Calculations on the reaction Mo((CH3)3CN)2(N(CH3)2)2* → Mo((CH3)3CN)(N(CH3)2)2* + (CH3)3CN* on Mo(321) precovered with 1.8 (CH3)3CN per nm² (1.67 nm² cell) with rev-vdW-DF2 yield a d(Mo–N) at the transition state for the bond being cleaved of 2.43 Å, an imaginary frequency of the transition state (magnitude, rigid slab) of 129 cm^-1, a net Bader charge on the adsorbate in the activated complex of -1.61 e and a zero-point energy correction to the forward activation energy of -0.08 eV.